Simulation summary

formula & symmetry & system & functional & result \\
\hline
SiH & P-3m1, #164 & at 300 K & r²SCAN+rVV10 & median group velocity of heat-carrying phonons along the direction of highest thermal conductivity 3.6 km s⁻¹; median relaxation time of heat-carrying phonons along the highest-κ direction 7.0 ps \\
CrNb3(PO4)6 & R3, #146 & at 300 K & r²SCAN+U & v_median of heat-carrying phonons 2.4 km s⁻¹ \\
Mn(SeO4)2 & C2/m, #12 & at 300 K & r²SCAN+rVV10 & median group velocity of heat-carrying phonons along the direction of highest thermal conductivity 3.1 km s⁻¹; median relaxation time of heat-carrying phonons along the highest-κ direction 1.9 ps \\
MnPO4·H2O & C2/c & at 300 K & r²SCAN+U & median group velocity of heat-carrying phonons along the direction of highest thermal conductivity 2.5 km s⁻¹; median relaxation time of heat-carrying phonons along the highest-κ direction 5.5 ps \\
o-P2O5 & - & at 300 K & DFT (r2SCAN) & v_median of heat-carrying phonons 2.7 km s⁻¹ \\
BaGa2SiO6 & C2/c, #15 & at 300 K & DFT (r2SCAN) & median group velocity of heat-carrying phonons along the direction of highest thermal conductivity 2.1 km s⁻¹; median relaxation time of heat-carrying phonons along the highest-κ direction 1.3 ps \\
RbAu(SO4)2 & P-1, #2 & at 300 K & DFT (r2SCAN) & median group velocity of heat-carrying phonons along the direction of lowest thermal conductivity 0.97 km s⁻¹ \\
KNaAl2O(AsO4)2 & Pnma & at 300 K & DFT (r2SCAN) & median group velocity of heat-carrying phonons along the direction of lowest thermal conductivity 2.6 km s⁻¹; median lifetime of heat-carrying phonons along the direction of lowest thermal conductivity 3.5 ps \\
Ca11(CN2)2N6 & P42/mnm, #136 & at 300 K & DFT (r2SCAN) & median group velocity of heat-carrying phonons along the direction of lowest thermal conductivity 2.8 km s⁻¹; median lifetime of heat-carrying phonons along the direction of lowest thermal conductivity 3.4 ps \\
Mn(SO4)2 & C2/m & at 300 K & r²SCAN+U+rVV10 & median group velocity of heat-carrying phonons along the direction of highest thermal conductivity 4.2 km s⁻¹; median relaxation time of heat-carrying phonons along the highest-κ direction 3.2 ps \\
YBO2Se & Cmc21 & at 300 K & DFT (r2SCAN) & median group velocity of heat-carrying phonons along the direction of highest thermal conductivity 3.7 km s⁻¹ \\
Sr2BN2I & P21/m, #11 & at 600 K & DFT (r2SCAN) & median group velocity of heat-carrying phonons along the direction of lowest thermal conductivity 1.1 km s⁻¹ \\